Formula	Method	Remark	Result
single Al atom adsorbed at an A-type, square-microfaceted step of Mg(0001)	transition-state theory on r²SCAN+rVV10	this method missed its lab check on barriers; the adatom is metastable, as it's lower once it enters or rearranges the surface; the prefactor is assumed, and may be tenfold off	per-path rate constant for interlayer exchange down the step at 25 °C 3.8e+10 s⁻¹; per-path rate constant for interlayer exchange down the step at 100 °C 8.9e+10 s⁻¹
Mg/Nb(110), single adatom at a close-packed step	transition-state theory on PBEsol	the same calculation in r2SCAN+rVV10 missed its lab check on barriers; the prefactor is assumed, and may be tenfold off	per-path rate constant for interlayer exchange down the step at 25 °C 4.8e-07 s⁻¹; per-path rate constant for interlayer exchange down the step at 100 °C 0.0026 s⁻¹; per-path rate constant for interlayer exchange down the step at 250 °C 45 s⁻¹; per-path rate constant for interlayer exchange down the step at 400 °C 10000 s⁻¹
Ti/Pt(100), single adatom at a close-packed step	transition-state theory on RPBE with r²SCAN+rVV10's prefactor	the same calculation in r2SCAN+rVV10 missed its lab check on barriers; the adatom is metastable, as it's lower once it enters or rearranges the surface; the prefactor is assumed, and may be tenfold off	per-path rate constant for interlayer exchange down the step at 25 °C 1e+08 s⁻¹; per-path rate constant for interlayer exchange down the step at 100 °C 8.6e+08 s⁻¹; per-path rate constant for interlayer exchange down the step at 250 °C 9.6e+09 s⁻¹; per-path rate constant for interlayer exchange down the step at 400 °C 3.7e+10 s⁻¹
single Mo atom adsorbed at an A-type, square-microfaceted step of Re(0001)	transition-state theory on RPBE with r²SCAN+rVV10's prefactor	the same calculation in r2SCAN+rVV10 missed its lab check on barriers; the prefactor is assumed, and may be tenfold off	per-path rate constant for interlayer exchange down the step at 25 °C 1.8 s⁻¹; per-path rate constant for interlayer exchange down the step at 100 °C 510 s⁻¹; per-path rate constant for interlayer exchange down the step at 250 °C 330000 s⁻¹; per-path rate constant for interlayer exchange down the step at 400 °C 1.2e+07 s⁻¹
single Hf atom adsorbed at an A-type, square-microfaceted step of Pd(111)	transition-state theory on r²SCAN+rVV10 with PBEsol's prefactor	this method missed its lab check on barriers; the adatom is metastable, as it's lower once it enters or rearranges the surface; the slab's magnetism may be an artefact; the prefactor is assumed, and may be tenfold off	per-path rate constant for interlayer exchange down the step at 25 °C 2.4e+08 s⁻¹; per-path rate constant for interlayer exchange down the step at 100 °C 1.5e+09 s⁻¹; per-path rate constant for interlayer exchange down the step at 250 °C 1.2e+10 s⁻¹; per-path rate constant for interlayer exchange down the step at 400 °C 3.9e+10 s⁻¹
single Zn adatom at an A-type step on Zn(0001)	transition-state theory on RPBE with r²SCAN+rVV10's prefactor	the same calculation in r2SCAN+rVV10 missed its lab check on barriers; the prefactor is assumed, and may be tenfold off	per-path rate constant for interlayer exchange down the step at 25 °C 1.1e+09 s⁻¹; per-path rate constant for interlayer exchange down the step at 100 °C 4.1e+09 s⁻¹; per-path rate constant for interlayer exchange down the step at 250 °C 1.8e+10 s⁻¹
Al/Al(111), single adatom at a B-type step with alternating Al and Ge edge atoms	transition-state theory on RPBE with r²SCAN+rVV10's prefactor	the same calculation in r2SCAN+rVV10 missed its lab check on barriers; the adatom is metastable, as it's lower once it enters or rearranges the surface; the added element's arrangement is assumed; the prefactor is assumed, and may be tenfold off; only a scale, as the barrier is under 3 kT	per-path rate constant for interlayer exchange down the step at 25 °C 2.3e+12 s⁻¹; per-path rate constant for interlayer exchange down the step at 100 °C 2.6e+12 s⁻¹; per-path rate constant for interlayer exchange down the step at 250 °C 3e+12 s⁻¹; per-path rate constant for interlayer exchange down the step at 400 °C 3.2e+12 s⁻¹
one adsorbed niobium atom at a step with a triangular microfacet (B type) on the (0001) surface of ruthenium	transition-state theory on PBEsol	the same calculation in r2SCAN+rVV10 missed its lab check on barriers; the prefactor is assumed, and may be tenfold off	per-path rate constant for interlayer exchange down the step at 25 °C 730 s⁻¹; per-path rate constant for interlayer exchange down the step at 100 °C 62000 s⁻¹; per-path rate constant for interlayer exchange down the step at 250 °C 9.9e+06 s⁻¹; per-path rate constant for interlayer exchange down the step at 400 °C 1.7e+08 s⁻¹
single Pd atom adsorbed at an A-type, square-microfaceted step of Co(0001)	transition-state theory on r²SCAN+rVV10 with RPBE's prefactor	this method missed its lab check on barriers; the prefactor is assumed, and may be tenfold off	per-path rate constant for interlayer exchange down the step at 25 °C 1.2e+10 s⁻¹; per-path rate constant for interlayer exchange down the step at 100 °C 3.3e+10 s⁻¹
Ni/Rh(100), single adatom at a close-packed step	transition-state theory on PBEsol	the same calculation in r2SCAN+rVV10 missed its lab check on barriers; the prefactor is assumed, and may be tenfold off	per-path rate constant for interlayer exchange down the step at 25 °C 1.9e-07 s⁻¹; per-path rate constant for interlayer exchange down the step at 100 °C 0.0014 s⁻¹; per-path rate constant for interlayer exchange down the step at 250 °C 36 s⁻¹; per-path rate constant for interlayer exchange down the step at 400 °C 10000 s⁻¹
a single Ni adatom at an A step (with a square microfacet) of Au(111)	transition-state theory on PBEsol with r²SCAN+rVV10's prefactor	the same calculation in r2SCAN+rVV10 missed its lab check on barriers; the prefactor is assumed, and may be tenfold off	per-path rate constant for interlayer exchange down the step at 25 °C 8.5e+09 s⁻¹; per-path rate constant for interlayer exchange down the step at 100 °C 2.5e+10 s⁻¹; per-path rate constant for interlayer exchange down the step at 250 °C 8.4e+10 s⁻¹